First-principles data

Crystal, Space group, Case, Theory, Remark, Formation energy [eV]
Ca4PSbO, I4mm, "neutral Ca vacancy (6-fold site), 35-atom cell, from the pure elements", DFT (PBEsol), -, 4.11
rhombohedral ordered Mg0.8Zn0.2O, "R-3m, #166", "neutral Mg-on-Zn antisite defect (Mg_Zn), 40-atom supercell, referenced to the pure elements", DFT (PBEsol), -, -2.92
Ga2Al2GeO8, C2/m, "neutral Ga vacancy, 26-atom cell, from the pure elements", MACE-MPA-0 (machine-learned potential), -, 9.06
trigonal MgZn5S3Se3, "P3m1, #156", "neutral missing Zn atom (v_Zn) (site 4 of 5), 36-atom supercell, referenced to the pure elements", PBE+D3, doubtful: it includes the strain energy of another functional's geometry, 3.48
orthorhombic hafnium orthosilicate, "Cmmm, #65", "neutral missing O atom (v_O) (next to 1 Hf and 2 Si), 24-atom supercell, referenced to the pure elements", DFT (PBE), doubtful: it includes the strain energy of another functional's geometry, 5.43
hexagonal BiTaN2S, "P-6m2, #187", "neutral missing S atom (v_S) (6-fold site), 30-atom supercell, referenced to the pure elements", DFT (PBEsol), -, 1.26
rhombohedral zinc tin arsenide, "R3m, #160", "neutral Zn-on-As antisite defect (Zn_As) (next to 1 Sn and 3 Zn), 28-atom supercell, referenced to the pure elements", PET-MAD-S 1.6 (machine-learned potential), -, 1.96
orthorhombic NbTi3Si4, "Pmmm, #47", "neutral missing Si atom (v_Si) (site 2 of 2), 32-atom supercell, referenced to the pure elements", DFT (PBEsol), doubtful: it includes the strain energy of another functional's geometry, 2.11